First-principles data

monoclinic Ir1 Mo4 Nb2 Pt1 (No. 6), uniaxially strained by +1.6% along [010], zero transverse strain by PET-OMAD-S (machine-learned potential) => energy relative to the unstrained cell 5.116 meV/atom, uniaxial stress, positive in tension 6.447 GPa